crystal	symmetry	case	method	remark	result
crystalline Pt₂(CO)₂Cl₄	-	molecular crystal, space group P42/m, 2 formula units per primitive cell	r2SCAN+rVV10//rev-vdW-DF2	the same calculation in rev-vdW-DF2 missed its lab check on differences between like compounds; melting and decomposition are ignored	log₁₀(P_sat/Pa) at -25 °C -2.1; log₁₀(P_sat/Pa) at 25 °C 1.0; log₁₀(P_sat/Pa) at 75 °C 3.2; equilibrium sublimation temperature at p = 1 Torr 321 K
gaseous TeS2	-	name: tellurium disulfide	G0W0@ωB97X-D3(BJ)//ωB97X-D3(BJ)	-	binding energy of the occupied level numbered 1 from the HOMO, degenerate sets counted once 9.5 eV
polar Pca2₁ HfO₂ with cation-site fractions of 6.25% Sr and 6.25% W	-	stress-free, one quasi-random Hf28Sr2W2O64 cell	HSE	not checked against measurements	isotropic aggregate bulk modulus, (KV + KR)/2 177 GPa; Hill average of the shear modulus, μH 99 GPa
Nb2N	P-31m	dissolved Mn, rich limits set by the pure elements or spontaneous vacancies, ignoring other compounds	PBEsol on r2SCAN geometries	the same calculation in r2SCAN missed its lab check	equilibrium Ea for Nb-vacancy-assisted diffusion from the ground-state site, Nb-rich 5.53 eV; N-rich equilibrium activation enthalpy of diffusion via V_Nb, with its most stable site as the zero of energy 3.92 eV
the reaction MoCp2Cl2* → MoCpCl2* + (Cp)* on Mo(110) precovered with 1.7 (Cp) per nm²	-	1.75 nm² cell	RPBE//rev-vdW-DF2	the path may rise further; any barrier to entering the layer is left out; only an estimate, as no saddle converged	Ea,app (from the gas-phase reactant) 0.60 eV
fluorinated monoclinic HfO2(-111), with 18.3 F per nm²	-	one impact of a neutral 25 eV He atom, incident along the normal, aimed at a point 0.1 Å from the highest Hf atom, on a line that passes 0.54 Å from F 1.8 Å above the top and 0.10 Å from Hf at the top, slab at 0 K, at the moment of the greatest force on the projectile	r2SCAN molecular dynamics	one trajectory, not a mean	net force on the projectile 46.5 eV/Å; internuclear distance between the projectile and the closest F atom 0.92 angstrom; vertical distance of the projectile below the host's top atom (negative above it) -2.35 angstrom; projectile's kinetic energy 8.96 eV
cubic ordered Mg₀.₇₅Cd₀.₂₅Te	P-43m, #215	interstitial cobalt, an ordered alloy	r2SCAN+rVV10 with HSE06 band edges	a lower state may be missing; such peaks were too low in GaN	emission maximum assuming radiative electron capture by a center of charge +2 1.79 eV
Zn atom inserted into amorphous Ir₄₅Ta₅₅	-	relaxed from the largest voids, mean over sites	RPBE on r2SCAN geometries	not checked against measurements; a learned potential made the glass	heat of solution relative to bulk Zn 0.28 eV
clean p(2×2)-reconstructed Si(100) surface with asymmetric dimers	-	band of the rock of CH3 bonded to Si (the 3rd highest in wavenumber of 3 such; one mode per cell) at the reacting site after the step SiMe3(NMe2) → SiMe3* + NMe2*, 1.2 nm² cell	GGA-PBEsol	the product may have lower forms	harmonic frequency 651 1/cm
extra H atom placed interstitially in amorphous In-Ga-Sn-Zn oxide with In:Ga:Sn:Zn = 2:1:1:2	-	-	HISS	a learned potential made the glass; leaves out levels buried in the valence band	inter-site standard deviation of the occupied Kohn-Sham eigenvalue of H, charge -1 0.20 eV
the gas-phase dissociative electron attachment e⁻ + Fe(C6H6)(C4H6) → Fe(C4H6)⁻ + C6H6	-	ligand: butadiene	ωB97M-V//ωB97X-D3(BJ)	not checked against measurements; the double hybrid and the other functionals disagree; a ground state's spin is unsure; spin-contaminated	0 K thermochemical threshold energy 1.04 eV
bare (110)-oriented RuAl surface	-	ordered monolayer of the carboxylic acid C12H25NO2 (R-COOH → RCOO* + ½ H2, R = 11-aminoundecyl), 3.19 molecules per nm², 2 per cell	rev-vdW-DF2	this kind of calculation missed its lab check; r2SCAN+rVV10's magnetism here may be an artefact	film thickness from the topmost atom of the uncoated substrate to the topmost atom of the monolayer, ignoring hydrogen 10.9 angstrom
non-crystalline In–Ga–Zn oxide with [In]:[Ga]:[Zn] = 3:2:1	-	In atom (bonded to 6 O; 2.74 Å from the defect) at interstitial H (charge +1; as a hydroxyl; nearest metals Ga at 2.5 Å, In at 2.6 Å, Ga at 2.6 Å, In at 2.7 Å and In at 2.8 Å)	HSE06 on r2SCAN geometries	such values missed their lab check, which had only other elements; a learned potential made the glass	¹¹⁵In quadrupole coupling C_Q (eQV_zz/h) 208 MHz
aqueous-phase hydrolysis of the Si-N linkage by water in the Si(NH₂)₃-N(CH₃)SiH₃ cluster representing SiCN	-	3 further explicit waters, in pure water, associative path	PBE0-D3(BJ)/SMD//B3LYP-D4	this method missed its lab check	Gibbs free energy of the reactant complex relative to the separated reactants at 25 °C -1.2 kJ/mol; TS2 free energy referenced to the free reactants (H-transfer step, T = 25 °C) 11.5 kJ/mol; second-intermediate free energy referenced to the free reactants (adduct, 25 °C) -5.4 kJ/mol; G(TS3, Si-O forming) − G(separated reactants) at 25 °C 56.9 kJ/mol
H at an interstitial site in amorphous In-La oxide (In:La = 5:1 at. ratio)	-	mean over sites	r²SCAN	a learned potential made the glass; not checked against measurements; the RPA puts such levels lower in energy; some of its traps are shallow in r2SCAN, and may ionise in a larger cell	(+/−) defect level below the bottom of the conduction band -0.78 eV; position of the +1/-1 charge-state transition below the conduction band bottom, once each charge state has taken any downhill hop -0.79 eV
Ge dangling bond, two Ge and one Si backbonds, near the SiO₂/Si₀.₂₅Ge₀.₇₅(001) interface with relaxed Si₀.₂₅Ge₀.₇₅	-	0.5 Å into the Si0.25Ge0.75 from interface 2, total charge 0, reaction: Ge-H + H′2 → Ge-H′ + HH′	r²SCAN	one path at one site in one model; the same calculation in HSE06 missed its lab check	Ea (forward) 2.92 eV; reverse barrier 2.25 eV; energy difference between final and initial states, E_f − Ei 0.67 eV